{"formula": "monoclinic InAl2GaO6", "sg": "Cm", "xc": "PBE", "formation energy referenced to the Cm phases of InGa3O6 and InAl3O6 [meV per atom]": -0.581}